DFT results

| Compound | Space group | Method | net magnetic moment μ [Bohr magnetons per atom] |
|---|---|---|---|
| Cr4SrO8 | R-3m | PBE+U | 0.77 |